Simulation summary

trigonal Hf₉Fe₂Ni₆ intermetallic (space group No. 162) by r2SCAN → formation energy from the elements -0.3 eV atom⁻¹
orthorhombic KOsWO₆ (potassium osmium tungsten oxide) (space group No. 46) by r²SCAN+rVV10 → maximum local moment m_max 1.17 μB, magnetisation μ0M 0.00 T, lowest energy among non-FM spin configurations, referenced to FM -87 meV per magnetic atom
monoclinic Pd₂IBr₃ (space group No. 5) by HSE06+D3 → calculated lowest direct bandgap 1.87 eV, ρ 6.11 g cm⁻³, energy above the convex hull of competing phases 5 meV per atom
monoclinic Rb₂Ac₂SeS₃ (space group No. 6), gap: G0W0, wavelength: 589, thickness: 500 by r²SCAN+rVV10 with independent particles and G0W0's gap → ε∞ (IPA) 4.03
rhombohedral LiTbO₂ (lithium terbium oxide) (space group No. 166) by r2SCAN (remark: 4f moments left out) → net spin moment 0.0 μ_B/atom
cubic PrMgIrSn intermetallic (space group No. 216) by HSE06 (remark: 4f levels left out) → calculated lowest direct bandgap 1.10 eV
orthorhombic Th₄Ni₄Si₇ (thorium nickel silicide) (space group No. 63) by r2SCAN → formation energy from the elements -0.9 eV atom⁻¹
tetragonal BaRhSnF (barium rhodium tin fluoride) (space group No. 129) by r2SCAN → formation energy from the elements -2.0 eV atom⁻¹